{"compound": "rhombohedral Mg3O6Te", "space_group": "R-3, rhombohedral", "method": "DFT-r2SCAN", "magnetization M [Bohr magnetons per atom]": 0.00}
{"compound": "monoclinic Ge2LaMg6", "space_group": "C2/m, monoclinic", "method": "DFT-r2SCAN", "magnetization M [Bohr magnetons per atom]": 0.00}
{"compound": "orthorhombic Mo3Ti", "space_group": "Immm, orthorhombic", "method": "DFT-r2SCAN", "magnetization M [Bohr magnetons per atom]": 0.00}
{"compound": "Aurivillius-phase Bi2O9SrTa2", "space_group": "Cmc2_1, orthorhombic", "method": "DFT-r2SCAN", "magnetization M [Bohr magnetons per atom]": 0.00}
{"compound": "orthorhombic AlFe3Mn4", "space_group": "Immm, orthorhombic", "method": "DFT-r2SCAN", "magnetization M [Bohr magnetons per atom]": 0.00}
{"compound": "GaSbO4", "space_group": "I41md", "method": "DFT-r2SCAN", "magnetization M [Bohr magnetons per atom]": 0.00}
{"compound": "trigonal La2O2Se", "space_group": "P-3m1, trigonal", "method": "r²SCAN+rVV10", "magnetization M [Bohr magnetons per atom]": 0.00}
{"compound": "zinc blende GaN", "space_group": "F-43m, cubic", "method": "r²SCAN+rVV10", "magnetization M [Bohr magnetons per atom]": 0.00}
{"compound": "tetragonal Ge5La8Te", "space_group": "I-4, tetragonal", "method": "DFT-r2SCAN", "remark": "the magnetic order is undecided", "magnetization M [Bohr magnetons per atom]": 0.11}
{"compound": "trigonal CuRh2Y3", "space_group": "P-3m1, trigonal", "method": "DFT-r2SCAN", "magnetization M [Bohr magnetons per atom]": 0.00}
{"compound": "monoclinic Ba2Cu2O3", "space_group": "C2/m, monoclinic", "method": "DFT-r2SCAN", "magnetization M [Bohr magnetons per atom]": 0.00}
{"compound": "trigonal HgNi2Se3", "space_group": "P-3m1, trigonal", "method": "DFT-r2SCAN", "magnetization M [Bohr magnetons per atom]": 0.00}
{"compound": "calcite-type AlBO3", "method": "DFT-r2SCAN", "magnetization M [Bohr magnetons per atom]": 0.00}
{"compound": "orthorhombic CoMoP", "space_group": "Pnma, orthorhombic", "method": "DFT-r2SCAN", "remark": "the magnetic order is undecided", "magnetization M [Bohr magnetons per atom]": 0.05}
{"compound": "ZnIn2GeN4", "space_group": "I-42m", "method": "DFT-r2SCAN", "magnetization M [Bohr magnetons per atom]": 0.00}
{"compound": "tetragonal Co4FeMn3", "space_group": "P4/mmm, tetragonal", "method": "DFT-r2SCAN", "magnetization M [Bohr magnetons per atom]": 2.14}
{"compound": "tetragonal In2OSc4", "space_group": "I4/mmm, tetragonal", "method": "DFT-r2SCAN", "magnetization M [Bohr magnetons per atom]": 0.00}
{"compound": "orthorhombic N4Ta2Y", "space_group": "Pnma, orthorhombic", "method": "DFT-r2SCAN", "magnetization M [Bohr magnetons per atom]": 0.00}
{"compound": "monoclinic TaTe6Zr2", "space_group": "C2/m, monoclinic", "method": "DFT-r2SCAN", "magnetization M [Bohr magnetons per atom]": 0.00}
{"compound": "C40 NbSi2", "space_group": "P6_222, hexagonal", "method": "DFT-r2SCAN", "magnetization M [Bohr magnetons per atom]": 0.00}
{"compound": "orthorhombic O6RbSe2Y", "space_group": "Pnma, orthorhombic", "method": "r²SCAN+rVV10", "magnetization M [Bohr magnetons per atom]": 0.00}
{"compound": "orthorhombic N2SiZn", "space_group": "Pna2_1, orthorhombic", "method": "DFT-r2SCAN", "magnetization M [Bohr magnetons per atom]": 0.00}
{"compound": "orthorhombic BaGe2", "method": "r²SCAN+rVV10", "magnetization M [Bohr magnetons per atom]": 0.00}
{"compound": "orthorhombic CV3", "space_group": "Cmcm, orthorhombic", "method": "DFT-r2SCAN", "magnetization M [Bohr magnetons per atom]": 0.00}
{"compound": "CaMg5Bi4", "space_group": "P-3m1", "method": "DFT-r2SCAN", "magnetization M [Bohr magnetons per atom]": 0.00}
{"compound": "melilite-type Ba2Ge2O7Zn", "method": "DFT-r2SCAN", "magnetization M [Bohr magnetons per atom]": 0.00}
{"compound": "MoPt2-type Ni2V", "method": "DFT-r2SCAN", "magnetization M [Bohr magnetons per atom]": 0.00}
{"compound": "zinc-blende InP", "space_group": "F-43m", "method": "r²SCAN+rVV10", "magnetization M [Bohr magnetons per atom]": 0.00}
{"compound": "tetragonal In5Se8Tl3", "space_group": "P422, tetragonal", "method": "DFT-r2SCAN", "magnetization M [Bohr magnetons per atom]": 0.00}
{"compound": "tetragonal As2NiU", "space_group": "P4/nmm, tetragonal", "method": "DFT-r2SCAN", "magnetization M [Bohr magnetons per atom]": 0.00}
{"compound": "BaCdO2", "space_group": "Pnma", "method": "r²SCAN+rVV10", "magnetization M [Bohr magnetons per atom]": 0.00}
{"compound": "hexagonal AsGaO4", "space_group": "P6_222, hexagonal", "method": "DFT-r2SCAN", "magnetization M [Bohr magnetons per atom]": 0.00}